Calculated properties

r2SCAN meta-GGA run on Ti5Si3 (space group P63/mcm, no. 193), Zn diffusion by exchange with a vacancy, on the Ti sublattice, in a pair with one Ti vacancy finished: Zn magnetic moment at the saddle point = 0.01 μ_B, saddle-point relaxation volume = 0.2 Å^3, d_min(Zn-Ti) at the TS = 2.56 Å, d_min(Zn-Si) at the TS = 2.61 Å